First-principles data

At the r2SCAN meta-GGA level, Sr3Cd2P4 (C2/m) shows a minimum interatomic distance of 2.264 Å. According to HSE06 hybrid DFT, Hf1 In2 O7 Si1 (Cm, #8) has a minimum interatomic distance of 1.606 Å. According to r2SCAN meta-GGA, Al1 O4 W1 (P2_1/c, #14) has a minimum interatomic distance of 1.888 Å. According to DFT (PBEsol), Ag1 F6 V1 (C2/m, #12) has a minimum interatomic distance of 1.790 Å. According to r2SCAN meta-GGA, Ca1 Sc2 Zn9 (C2/m, #12) has a minimum interatomic distance of 2.568 Å. According to r2SCAN meta-GGA, Ge2 La2 Pd1 (C2/m, #12) has a minimum interatomic distance of 2.484 Å. At the r2SCAN meta-GGA level, In1 Sc1 Se3 Zn1 (P2_1/m, #11) shows a minimum interatomic distance of 2.420 Å. According to DFT (PBEsol), Fe2IrRh6 (C2/m) has a minimum interatomic distance of 2.588 Å. According to r2SCAN meta-GGA, Cd3 Cl2 O2 (P2_1/c, #14) has a minimum interatomic distance of 2.133 Å. At the r2SCAN meta-GGA level, Al1 In1 N3 Sc1 (C2/c, #15) shows a minimum interatomic distance of 2.045 Å. According to r2SCAN meta-GGA, Cl2 I4 Rb2 Tc1 (C2/m, #12) has a minimum interatomic distance of 2.341 Å. According to HSE06 hybrid DFT, Be1 I3 Rb1 (C2/m, #12) has a minimum interatomic distance of 2.378 Å. According to r2SCAN meta-GGA, La3 Ru1 Te1 (C2/m, #12) has a minimum interatomic distance of 2.768 Å. At the HSE06 hybrid DFT level, Cu1 La1 Sr1 Te3 (P2_1/m, #11) shows a minimum interatomic distance of 2.677 Å. According to r2SCAN meta-GGA, As1 Ba2 O1 P1 Zn2 (Cm, #8) has a minimum interatomic distance of 2.081 Å. At the DFT (PBEsol) level, the (100) surface plane of Ag1 Al4 Cu2 (I4mm, #107) (6.9 Å thin film) shows a minimum interatomic distance of 2.380 Å. According to r2SCAN meta-GGA, Al6 Pd5 (C2/m, #12) has a minimum interatomic distance of 2.568 Å. According to HSE06 hybrid DFT, Cu2HgGeS3Te (Cm) has a minimum interatomic distance of 2.253 Å. At the DFT (PBEsol) level, Hg5 S3 Se2 (C2, #5) shows a minimum interatomic distance of 2.538 Å. At the r2SCAN meta-GGA level, C2 Mn1 Sc2 (C2/m, #12) shows a minimum interatomic distance of 1.788 Å. At the r2SCAN meta-GGA level, Ag2GeS3 (P21/c) shows a minimum interatomic distance of 2.189 Å. At the HSE06 hybrid DFT level, Cs1 Ga1 Se2 (C2/c, #15) shows a minimum interatomic distance of 2.421 Å. According to HSE06 hybrid DFT, La4 N2 O3 (C2/m, #12) has a minimum interatomic distance of 2.333 Å. According to DFT (PBEsol), Fe1 Ir2 Ni8 (C2/m, #12) has a minimum interatomic distance of 2.452 Å.